{"formula": "MnGa4", "sg": "No. 166", "case": "Pd substituting for Mn, 1 out of 6", "xc": "r²SCAN", "remark": "doubtful", "substitution energy E_sub [eV]": 0.98}